Simulation summary

TaNb2B2 (P4/mbm), +1.5% biaxial strain in the (001) plane
functional: LDA
D(E) averaged from about 0.2 eV below to about 0.2 eV above E_F: 0.293 states/eV per atom

Hf2NS (P4/mmm, tetragonal)
functional: PBE
D(E) averaged from about 0.2 eV below to about 0.2 eV above E_F: 0.516 states/eV per atom
mean Fermi velocity ⟨v_F⟩: 8.062 10⁵ m/s

MnP-type FeP (Pnma, orthorhombic), -3% biaxial strain in the (010) plane, other dimensions held
functional: PBEsol
remark: doubtful
D(E) averaged from about 0.2 eV below to about 0.2 eV above E_F: 0.364 states/eV per atom

TiAlAs (Fdd2, orthorhombic)
functional: MS2
D(E) averaged from about 0.2 eV below to about 0.2 eV above E_F: 0.332 states/eV per atom